Tris(acetylacetonato)ruthenium adsorbed on a full inhibitor layer of (dimethylamino)trimethylsilane (bound by SiMe3(NMe2) + H* → SiC3H9* + C2H7N; 2.8 per nm²) on amorphous SiO2 with 4.1 OH per nm² (1.45 nm² cell) was studied in transition-state theory on HSE06-D3(BJ)//r²SCAN+rVV10 (remark: not checked against measurements; crowded by its periodic images; one patch of a glass that a learned potential made; the slab has a lower form; with estimated vibrations), where its Arrhenius Ea for molecular desorption at 250 °C equals 0.85 eV, its log10 of the molecular desorption rate constant in s⁻¹ at 150 °C equals 9.1, its log10 of the molecular desorption rate constant in s⁻¹ at 250 °C equals 11.1 and its log10 of the molecular desorption rate constant in s⁻¹ at 350 °C equals 12.4. Within transition-state theory on rev-vdW-DF2//r²SCAN+rVV10, bis(ethylbenzene)molybdenum adsorbed on a full inhibitor layer of butanethiol (bound by BuSH → C4H9* + S* + ½ H2; 2.7 per nm²) on bare W(110) surface (slab cell with a surface area of 1.48 nm²) (remark: not checked against measurements; a structure isn't fully relaxed; with estimated vibrations) is found to have an Arrhenius Ea for molecular desorption at 250 °C of 0.73 eV, a log10 of the molecular desorption rate constant in s⁻¹ at 150 °C of 9.8, a log10 of the molecular desorption rate constant in s⁻¹ at 250 °C of 11.5 and a log10 of the molecular desorption rate constant in s⁻¹ at 350 °C of 12.6. Tetraisopropoxohafnium adsorbed on β-Si3N4(0001) with 6.0 × 10¹⁴ cm⁻² OH and 6.0 × 10¹⁴ cm⁻² NH (slab cell with a surface area of 1.50 nm²) was studied in transition-state theory on rev-vdW-DF2//r²SCAN+rVV10 (remark: not checked against measurements; the slab has a lower form), where its Arrhenius Ea for molecular desorption at 250 °C equals 1.33 eV, its log10 of the molecular desorption rate constant in s⁻¹ at 150 °C equals 5.8, its log10 of the molecular desorption rate constant in s⁻¹ at 250 °C equals 8.9, its log10 of the molecular desorption rate constant in s⁻¹ at 350 °C equals 10.9 and its log10 of the molecular desorption rate constant in s⁻¹ at 450 °C equals 12.4. Within transition-state theory on rev-vdW-DF2//r²SCAN+rVV10, MoCl5 adsorbed on a full inhibitor layer of 3-hexyne (bound by hexyne → C6H9* + ½ H2; 2.8 per nm²), less one molecule per cell, on bare TiN(100) (1.78 nm² cell) (remark: not checked against measurements; its electronic state is in doubt; with estimated vibrations) is found to have an Arrhenius Ea for molecular desorption at 400 °C of 4.44 eV, a log10 of the molecular desorption rate constant in s⁻¹ at 250 °C of -23.5, a log10 of the molecular desorption rate constant in s⁻¹ at 400 °C of -13.9 and a log10 of the molecular desorption rate constant in s⁻¹ at 550 °C of -7.9.